cubic GaP (F-43m), Ga PKA, [-1 1 0.2] knock-on in a 144-atom cell at 0 K, 4-fold coordinated by P, launched 43° from the vector to a bonded neighbour, initial line of flight passing 0.5 Å from the Ga atom 3.8 Å ahead by r2SCAN molecular dynamics (remark: not checked against measurements; from the kinematics of one head-on collision with a free atom) -> minimum H ion energy to give the threshold recoil (for any lasting damage) 222 eV, minimum He ion energy to give the threshold recoil (for any lasting damage) 60.9 eV, minimum B ion energy to give the threshold recoil (for any lasting damage) 26.9 eV, minimum F ion energy to give the threshold recoil (for any lasting damage) 18.6 eV, minimum Ar ion energy to give the threshold recoil (for any lasting damage) 13.5 eV, minimum As ion energy to give the threshold recoil (for any lasting damage) 12.5 eV